First-principles data

reduced-density amorphous InGaZnO4 (ρ = 4.75 g cm⁻³), In atom (bonded to 5 O; 3.76 Å from the defect) at an O vacancy holding one H (charge -1; as H on metal; the missing O was bonded to 2 In and 1 Ga; nearest metals Ga at 1.9 Å, In at 2.0 Å, In at 3.1 Å, Zn at 3.1 Å and In at 3.8 Å) by LAK on r2SCAN geometries (remark: such values missed their lab check, which had only other elements; a learned potential made the glass; it may ionize in a larger cell; metals trap two of the electrons, and in HSE06 such forms are almost never as stable as charge +1) => quadrupole coupling constant C_Q of ¹¹⁵In -127 MHz